Task: estimate the CCSD(T)//ωB97X-D3(BJ) result for gaseous S(NEtMe)2 (name: bis(ethylmethylamido)sulfur) (remark: not checked against measurements; the ion is at best metastable).
Answer: EA (adiabatic, anion made up of loosely associated fragments) -0.39 eV and vertical detachment energy of the anion (weakly bound fragments) 1.97 eV

Q: What does PBE0-D3(BJ)//ωB97X-D3(BJ) give for gaseous Ge(Me-amd)2 (name: bis(N,N'-dimethylacetamidinato)germanium) (remark: not checked against measurements; the ion is at best metastable)?
A: The adiabatic electron affinity (anion optimises to a rearranged structure) is -0.76 eV and the vertical detachment energy (VDE) of the structurally rearranged anion is 0.51 eV.

Q: What does ωB97M-V//ωB97X-D3(BJ) give for gaseous GaMe2(iPr-amd) (name: (N,N'-diisopropylacetamidinato)dimethylgallium) (remark: not checked against measurements; the ion is at best metastable; a dipole-bound anion wouldn't show in this basis)?
A: The EA (adiabatic) is -0.86 eV.

Task: estimate the PBE0-D3(BJ)//ωB97X-D3(BJ) result for gaseous Sb(NEtMe)2(OH) (name: bis(ethylmethylamido)(hydroxo)antimony) (remark: not checked against measurements; the ion is at best metastable).
Answer: EA (adiabatic) -0.04 eV and negative-ion vertical detachment energy 1.29 eV

Task: estimate the ωB97M-V//ωB97X-D3(BJ) result for gaseous AlCl2(iPr-amd) (name: dichloro(N,N'-diisopropylacetamidinato)aluminium) (remark: not checked against measurements; the ion is at best metastable; a dipole-bound anion wouldn't show in this basis).
Answer: EA (adiabatic) -0.06 eV

Task: estimate the ωB97M-V//ωB97X-D3(BJ) result for gaseous P(NEtMe)2 (name: bis(ethylmethylamido)phosphorus) (remark: not checked against measurements).
Answer: EA (adiabatic) 0.59 eV

Task: estimate the ωB97M-V//ωB97X-D3(BJ) result for gaseous CoCp(thf) (name: (cyclopentadienyl)(tetrahydrofuran)cobalt) (remark: not checked against measurements; the ion is at best metastable; a dipole-bound anion wouldn't show in this basis).
Answer: EA (adiabatic, anion made up of loosely associated fragments) -0.27 eV

Task: estimate the PBE0-D3(BJ)//ωB97X-D3(BJ) result for gaseous CrO2 (name: chromium dioxide).
Answer: EA (adiabatic) 2.51 eV

Task: estimate the ωB97M-V//ωB97X-D3(BJ) result for gaseous PtHMe(cod) (name: (1,5-cyclooctadiene)hydrido(methyl)platinum) (remark: not checked against measurements; the ion is at best metastable; a dipole-bound anion wouldn't show in this basis).
Answer: EA (adiabatic) -0.12 eV

Q: What does ωB97M-V//ωB97X-D3(BJ) give for gaseous YCpBr (name: bromo(cyclopentadienyl)yttrium) (remark: not checked against measurements)?
A: The EA (adiabatic) is 0.85 eV.

Q: What does r2SCAN-D4//ωB97X-D3(BJ) give for gaseous IrCp(NCMe) (name: (acetonitrile)(cyclopentadienyl)iridium) (remark: not checked against measurements; the ion may have a lower form)?
A: The EA (adiabatic) is 0.61 eV.

Q: What does CCSD(T)//ωB97X-D3(BJ) give for gaseous CuCp(N2) (name: (cyclopentadienyl)(dinitrogen)copper) (remark: not checked against measurements; the ion is at best metastable)?
A: The EA (adiabatic) is -0.39 eV and the negative-ion vertical detachment energy is 0.57 eV.

Task: estimate the ωB97M-V//ωB97X-D3(BJ) result for gaseous MoCp2 (name: bis(cyclopentadienyl)molybdenum).
Answer: EA (adiabatic) 0.45 eV

Q: What does ωB97M-V//ωB97X-D3(BJ) give for gaseous WCl4(NHtBu) (name: (tert-butylamido)tetrachlorotungsten) (remark: not checked against measurements)?
A: The EA (adiabatic) is 3.10 eV.

Q: What does CCSD(T)//ωB97X-D3(BJ) give for gaseous B(CF3)2 (name: bis(trifluoromethyl)boron) (remark: not checked against measurements; a ground state's spin is unsure)?
A: The EA (adiabatic) is 2.13 eV and the negative-ion vertical detachment energy is 2.52 eV.

Task: estimate the ωB97M-V//ωB97X-D3(BJ) result for gaseous Ir(CO)(NCMe) (name: (acetonitrile)(carbonyl)iridium) (remark: not checked against measurements).
Answer: adiabatic electron affinity (anion optimises to a rearranged structure) 1.37 eV

Task: estimate the B2GP-PLYP-D3(BJ)//ωB97X-D3(BJ) result for gaseous CoCp(NMe3) (name: (cyclopentadienyl)(trimethylamine)cobalt) (remark: not checked against measurements; the ion is at best metastable; a dipole-bound anion wouldn't show in this basis).
Answer: EA (adiabatic, anion made up of loosely associated fragments) -0.63 eV

Task: estimate the ωB97M-V//ωB97X-D3(BJ) result for gaseous TaCl4(NCMe) (name: (acetonitrile)tetrachlorotantalum) (remark: not checked against measurements).
Answer: adiabatic electron affinity (anion optimises to a rearranged structure) 2.67 eV

Q: What does CCSD(T)//ωB97X-D3(BJ) give for gaseous SiCpF3 (name: (cyclopentadienyl)trifluorosilane) (remark: not checked against measurements; the ion is at best metastable)?
A: The EA (adiabatic) is -0.39 eV and the negative-ion vertical detachment energy is 2.02 eV.

Task: estimate the ωB97M-V//ωB97X-D3(BJ) result for gaseous ScCl(OSiMe3) (name: chloro(trimethylsiloxo)scandium) (remark: not checked against measurements).
Answer: EA (adiabatic) 1.18 eV

Q: What does ωB97M-V//ωB97X-D3(BJ) give for gaseous Zr(OMe)3(PH3) (name: trimethoxo(phosphine)zirconium) (remark: not checked against measurements)?
A: The EA (adiabatic, anion made up of loosely associated fragments) is 0.28 eV.

Task: estimate the ωB97M-V//ωB97X-D3(BJ) result for gaseous V(OH)(OEt)2 (name: diethoxo(hydroxo)vanadium) (remark: not checked against measurements).
Answer: EA (adiabatic) 0.83 eV